First-principles data

- 4H-silicon carbide, Cl_C-P_Si associate, 4H polytype, charge -1, spin 1/2, on the hexagonal site of C and the quasi-cubic site of Si, about C1 symmetry, nucleus: Si with 4 C at 1.88 to 1.89 Å, 2.68 Å from the atom with the most spin: HSE06 hybrid DFT (remark: the isotropic part lacks core polarization) isotropic ²⁹Si hyperfine coupling a -25.2 MHz, axial ²⁹Si hyperfine coupling b (A∥ = a + 2b) -1.46 MHz
- Si (silicon), S_Si-Sn_Si associate, charge +1, spin 1/2, about C3v symmetry, nucleus: Si with 4 Si at 2.36 Å, 5.85 Å from the atom with the most spin, mean of 3 alike: r2SCAN on HSE06 geometries (remark: probably depends on the cell's size; the isotropic part lacks core polarization) isotropic ²⁹Si hyperfine coupling a -13.5 MHz, axial ²⁹Si hyperfine coupling b (A∥ = a + 2b) -0.37 MHz